Crystal  Space group  System  Functional  Cleavage energy [J/m2]
4H-SnS2  P63mc  sheet, 1 layer  PBE+D3(BJ)  0.32
BiSbTe<sub>3</sub>  C2/m, #12  two-dimensional crystal, 2 layers thick  PBE+D3(BJ)  0.46